With r2SCAN+rVV10, we obtain for a C atom (bonded to 3 H and N) of intact adsorbed HNEtMe on clean (0001) face of Al2O3 in the alpha phase (coverage 0.73 per nm²) a C–H bond length of 1.09 Å, a C–N bond length of 1.48 Å and a perpendicular height above the outermost heavy atom of the adsorbate-free substrate of 2.7 Å. With r2SCAN+rVV10, we obtain for a C atom (in C4H10GaO3; bonded to 2 H, C and Ga) of the adsorbed product of the step O-GaEt2* + O3 → O-GaEt(OOOEt)* (earlier: GaEt3 binds at O-H and loses Et as C2H6) on α-cristobalite SiO2(101) slab with single (Q3) silanols at a coverage of 4.9 nm⁻² (coverage 0.61 per nm²) (remark: the product may have lower forms) a C–H bond length of 1.09 Å, a C–C bond length of 1.53 Å, a C–Ga bond length of 1.94 Å and a perpendicular height above the outermost heavy atom of the adsorbate-free substrate of 2.3 Å. With r2SCAN+rVV10, we obtain for a C atom (bonded to 3 H and C; one of 3 alike) of intact adsorbed NEt3 on clean W(110) (coverage 0.88 per nm²) a C–H bond length of 1.09 Å, a C–C bond length of 1.52 Å and a perpendicular height above the outermost heavy atom of the adsorbate-free substrate of 4.4 Å. Calculations on a C atom (in C4H10Ga; bonded to 3 H and C; 2.0 Å above the adsorbate-free surface's top heavy atom) of the adsorbed product of the step O-H* + GaEt3 → O-GaEt2* + C2H6 on hydroxylated monoclinic HfO2(-111), with 2.3 terminal OH and 2.3 bridging OH per nm² (coverage 0.76 per nm²) with r2SCAN+rVV10 (remark: the product may have lower forms) yield a C–H bond length of 1.09 Å and a C–C bond length of 1.53 Å.